DFT results

Sb4SeTe5 (C2/m), (010) surface, 8.5 Å film by PET-OMAD-S (machine-learned potential) → specific surface energy 0.34 J m-2
Zn3CuNi2 (110) (P4/mmm, #123), 3.8 Å thick by MACE-MPA-0 (machine-learned potential) → specific surface energy 1.31 J m-2